First-principles data

DFT (r2SCAN) run on Ga7Ir2Sc (Fmmm), Hg_Ga (4-fold site), sublattice concentration 1/21 finished: lattice parameter along the a axis = 5.896 Å, cell length b = 5.900 Å, lattice parameter c = 19.84 Å, ⟨d⟩ from the doped site to its 2 NNs = 2.730 Å, relative variation of the volume per atom = 1.255 %
DFT (LDA) run on V2Bi4O11 (P-1), neutral vanadium-on-Bi antisite defect (site 2 of 2), supercell size: 34 atoms finished: theoretical energy gap between occupied and unoccupied states = 0.487 eV
r2SCAN+SOC run on Pd6Sr2BSi (R-3m), Ba_Sr, sublattice concentration 1/8 finished: density of states N(E) averaged over approximately EF ± 0.4 eV = 0.396 states/eV per atom
DFT (LDA) run on Zr2Sb (I4/mmm), (100) surface, 10.2 Å film (remark: doubtful: it includes the strain energy of another functional's geometry) finished: surface energy = 1.8 J m-2